Within r2SCAN+rVV10, a single iridium adatom at a close-packed step of Au(100) (remark: this method missed its lab check on metal adatoms; probably depends on the cell's size; functionals disagree on its spin; one such structure, met by chance) is found to have an adsorption energy relative to the gas-phase atom after incorporation into or restructuring of the surface of -5.605 eV.